Simulation summary

interstitial H in the SiO₂/Si(001) interface region (2.7 Å into the amorphous SiO2 from interface 1, bonded to 1 O at charge +1, bonded to 1 Si at charge -1) was studied in HISS (remark: one site in one model; its depth differs with its charge; the same calculation in HSE06 missed its lab check), where its effective correlation energy U (charge 0) equals -0.69 eV.